Simulation summary

With HSE06@PBE, we obtain for the (010) facet of strontium sulfite (SrSO3) (P21/m) (film thickness 7.9 Å) an ionization energy of 6.6 eV. With HSE06+D3(BJ), we obtain for a 2D slab of LaAt3 (Cmcm) (2 monolayers) an electron band mass of 0.79 m_e.